amorphous GeS2, one HF molecule, at one cell's bottleneck, in a ring of 8 Ge and 8 S atoms, centred 2.41 Å from the nearest atom of the undisturbed glass, closest contact H to S 1.97 Å / PBE0-D3(BJ) on r²SCAN+rVV10 geometries (remark: not checked against measurements; a learned potential made the glass) / Ea for permeation (highest transition state on the easiest route through the glass vs. the free gas): 0.05 eV / diffusion energy barrier ΔE_diff (top of the easiest pathway through the glass, with the lowest-energy site as zero): 0.45 eV